VNb2 (space group I4/mmm) by r2SCAN -> density 7.958 g/cc, ⟨d_NN⟩ 2.738 Å, cell parameter a 3.191 Å, lattice parameter c 9.701 Å, average nearest-neighbor distance at the 8-coordinate Nb site 2.796 Å
HfTiGa2Sb2 (space group Imma) by r2SCAN -> density 8.295 g/cc, ⟨d_NN⟩ 2.778 Å, cell parameter a 5.409 Å, cell length b 5.423 Å, lattice parameter c 16.63 Å, average distance from Ti to its 9 nearest neighbors 2.888 Å